Formula, Space group, Functional, Shortest As–F distance [Å], Shortest Tl–F distance [Å]
TlAsF6, R-3, r2SCAN, 1.74, 2.97